Computed values

Task: estimate the r²SCAN result for Cs2KFe(CN)6 (dicesium potassium hexacyanoferrate(III)) (P21/c, monoclinic).
Answer: vibrational free energy (50 K) 88 meV/atom, vibrational free energy (100 K) 84 meV/atom, vibrational free energy (200 K) 66 meV/atom, vibrational free energy (298 K) 41 meV/atom, vibrational free energy (600 K) -72 meV/atom and vibrational free energy (1000 K) -273 meV/atom